First-principles data

Crystal & Symmetry & System & Theory & Result \\
\hline
GaAl4N2As3 & R3m & - & r2SCAN & volume 17.7 Å³ per atom \\
ordered Cd$_{0.5}$Hg$_{0.5}$S & #160 & (10$\bar{1}$0) plane strained biaxially by -0.75% & r2SCAN & volume 25.5 Å³ per atom \\
ScAgCu$_2$F$_8$ & #82 & (001) plane strained biaxially by +2.4% & HSE06 & calculated band gap 3.12 eV \\
Ir2Pt2Ni3Al7 & P4/mmm & - & MACE-MPA-0 (machine-learned potential) & elastic constant C44 96.71 GPa; Poisson's ratio (Hill average) 0.351; longitudinal speed of sound in a polycrystal 5.352 km/s; transverse speed of sound in a polycrystal 2.566 km/s; elastic Debye temperature 363.0 K \\
C6H2B2Cl2Se4 & P-1 & -2% biaxial strain in the (001) plane & rVV10 & calculated band gap 2.58 eV \\
Ba$_4$Mg$_3$Li & #123 & - & r2SCAN & volume 42.6 Å³ per atom \\
VW$_3$O$_8$ & #71 & - & LDA & density of states within about 0.4 eV of the Fermi level 0.402 states/eV per atom; spin polarisation near the Fermi level 2.89 %; largest spin moment on one atom 0.719 μB \\
LaZrN2 & R-3m & +1.5% biaxial strain in the (0001) plane & r2SCAN & strain normal to the (0001) plane -1.074 % \\